When TiZnCuO<sub>4</sub> in #74 is calculated with HSE06, on the structure from r2SCAN+U, the electronic permittivity is 4.70.
We ran r2SCAN on BeB<sub>2</sub>S<sub>4</sub> in #7 and found that its electronic permittivity is 6.02, its lowest optical vibration at Γ is 125 cm⁻¹, its highest vibration at Γ, with the longitudinal shift is 749 cm⁻¹ and its mean frequency of the polar vibrations is 588 cm⁻¹.
When Lu<sub>4</sub>Li<sub>3</sub>Na<sub>3</sub>O<sub>9</sub> in #11 is calculated with HSE06, the electronic permittivity is 3.19, the lowest optical vibration at Γ is 31 cm⁻¹ and the highest vibration at Γ, with the longitudinal shift is 792 cm⁻¹.
When Zn<sub>2</sub>P<sub>2</sub>S in #119 is calculated with r2SCANh, the electronic permittivity is 6.58, the lowest optical vibration at Γ is 72 cm⁻¹ and the highest vibration at Γ, with the longitudinal shift is 519 cm⁻¹.
We ran r2SCAN on zircon-type LuPO<sub>4</sub> in #141 and found that its electronic permittivity is 3.17, its lowest optical vibration at Γ is 119 cm⁻¹ and its highest vibration at Γ, with the longitudinal shift is 1195 cm⁻¹.
We ran r2SCAN on Li2ZnS2 in P3m1 and found that its electronic permittivity is 4.70, its lowest optical vibration at Γ is 111 cm⁻¹, its highest vibration at Γ, with the longitudinal shift is 488 cm⁻¹ and its mean frequency of the polar vibrations is 204 cm⁻¹.
When NbNaO<sub>3</sub> in #7 is calculated with r2SCAN, the electronic permittivity is 4.86, the lowest optical vibration at Γ is 69 cm⁻¹, the highest vibration at Γ, with the longitudinal shift is 917 cm⁻¹ and the mean frequency of the polar vibrations is 112 cm⁻¹.
When 27R-SiC is calculated with r2SCANh, the electronic permittivity is 6.38, the lowest optical vibration at Γ is 104 cm⁻¹ and the highest vibration at Γ, with the longitudinal shift is 995 cm⁻¹. Experimentally, SiC (phase not stated) has an electronic permittivity of 6.52 (300 K).
When Sn<sub>2</sub>CsI<sub>5</sub> in #12 is calculated with r2SCAN, the electronic permittivity is 7.36.
When TaRbO<sub>3</sub> in #227 is calculated with r2SCAN, the electronic permittivity is 4.18, the lowest optical vibration at Γ is 23 cm⁻¹, the highest vibration at Γ, with the longitudinal shift is 861 cm⁻¹ and the mean frequency of the polar vibrations is 80 cm⁻¹.
We ran r2SCAN on Ga<sub>2</sub>BeO<sub>4</sub> in #148 and found that its electronic permittivity is 3.13, its lowest optical vibration at Γ is 94 cm⁻¹, its highest vibration at Γ, with the longitudinal shift is 894 cm⁻¹ and its mean frequency of the polar vibrations is 320 cm⁻¹.
When MnTa2O6 in P42/mnm is calculated with HSE06, on the structure from r2SCAN+U, the electronic permittivity is 4.81.
We ran r2SCAN on Mo<sub>3</sub>Hg<sub>8</sub>O<sub>13</sub> in #13 and found that its electronic permittivity is 6.62.
We ran r2SCAN on NbScO<sub>4</sub> in #109 and found that its electronic permittivity is 5.20, its lowest optical vibration at Γ is 85 cm⁻¹, its highest vibration at Γ, with the longitudinal shift is 835 cm⁻¹ and its mean frequency of the polar vibrations is 103 cm⁻¹.
When Ti<sub>2</sub>GdLiO<sub>6</sub> in #36 is calculated with HSE06, on the structure from r2SCAN, the electronic permittivity is 4.73.
When AlMn<sub>2</sub>Na<sub>5</sub>F<sub>12</sub> in #2 is calculated with HSE06, on the structure from r2SCAN+U, the electronic permittivity is 1.95.
We ran PBE0 on Hf<sub>3</sub>Zn<sub>3</sub>LuF<sub>21</sub> in #90 and found that its electronic permittivity is 1.98, its lowest optical vibration at Γ is 13 cm⁻¹ and its highest vibration at Γ, with the longitudinal shift is 663 cm⁻¹.
We ran PBE0 on HfO<sub>2</sub> in #87 and found that its electronic permittivity is 3.28, its lowest optical vibration at Γ is 57 cm⁻¹ and its highest vibration at Γ, with the longitudinal shift is 768 cm⁻¹. Experimentally, HfO2 (phase not stated) has an electronic permittivity of 4 (refractive index squared).
When W<sub>2</sub>Ba<sub>3</sub>O<sub>9</sub> in #167 is calculated with r2SCAN, the electronic permittivity is 3.91, the lowest optical vibration at Γ is 57 cm⁻¹, the highest vibration at Γ, with the longitudinal shift is 861 cm⁻¹ and the mean frequency of the polar vibrations is 99 cm⁻¹.
We ran HSEsol on GaAs and found that its electronic permittivity is 10.84, its lowest optical vibration at Γ is 275 cm⁻¹ and its highest vibration at Γ, with the longitudinal shift is 297 cm⁻¹. As measured, GaAs (F-43m) has an electronic permittivity of 11 (from oscillator fit to reflectivity, infrared reststrahlen reflectivity).
When LuCuO3 in Pnma is calculated with HSE06, on the structure from r2SCAN+U, the electronic permittivity is 8.97.
When CuGaTi2O6 in C2/m is calculated with r2SCAN, the electronic permittivity is 4.97, the lowest optical vibration at Γ is 86 cm⁻¹, the highest vibration at Γ, with the longitudinal shift is 772 cm⁻¹, the lowest polar vibration is 111 cm⁻¹ and the static birefringence is 3.90.
We ran r2SCAN+U on WO3 in P21/c and found that its electronic permittivity is 5.27, its lowest optical vibration at Γ is 57 cm⁻¹, its highest vibration at Γ, with the longitudinal shift is 1072 cm⁻¹, its lowest polar vibration is 134 cm⁻¹ and its static birefringence is 4.97. In experiments on WO3 (phase not stated), the electronic permittivity is 5 (298 K, evaporated film).
When VMnO<sub>4</sub> in #12 is calculated with HSE06, on the structure from r2SCAN+U, the electronic permittivity is 5.03.
We ran r2SCAN on Be<sub>2</sub>AcSmO<sub>5</sub> in #5 and found that its electronic permittivity is 4.15, its lowest optical vibration at Γ is 22 cm⁻¹, its highest vibration at Γ, with the longitudinal shift is 974 cm⁻¹ and its mean frequency of the polar vibrations is 23 cm⁻¹.
When Ni2SiO4 in Fd-3m is calculated with HSE06, on the structure from r2SCAN+U, the electronic permittivity is 3.80.
When RbBaTiNbO6 in R3m is calculated with r2SCAN, the electronic permittivity is 4.99, the lowest optical vibration at Γ is 131 cm⁻¹, the highest vibration at Γ, with the longitudinal shift is 826 cm⁻¹ and the mean frequency of the polar vibrations is 234 cm⁻¹.
We ran r2SCANh on ordered Ba<sub>0.5</sub>Sr<sub>0.5</sub>WON<sub>2</sub> in #7 and found that its electronic permittivity is 6.84, its lowest optical vibration at Γ is 96 cm⁻¹ and its highest vibration at Γ, with the longitudinal shift is 1056 cm⁻¹.
We ran r2SCANh on W<sub>2</sub>Li<sub>2</sub>O<sub>7</sub> in #5 and found that its electronic permittivity is 3.92, its lowest optical vibration at Γ is 101 cm⁻¹ and its highest vibration at Γ, with the longitudinal shift is 989 cm⁻¹.
We ran HSE06, on the structure from r2SCAN+U on TiMgCuO<sub>4</sub> in #74 and found that its electronic permittivity is 4.18.
We ran r2SCANh on TaON in #29 and found that its electronic permittivity is 7.53, its lowest optical vibration at Γ is 127 cm⁻¹ and its highest vibration at Γ, with the longitudinal shift is 898 cm⁻¹.
When AgAuI2 in C2/c is calculated with HSEsol, the electronic permittivity is 5.32, the lowest optical vibration at Γ is 25 cm⁻¹ and the highest vibration at Γ, with the longitudinal shift is 206 cm⁻¹.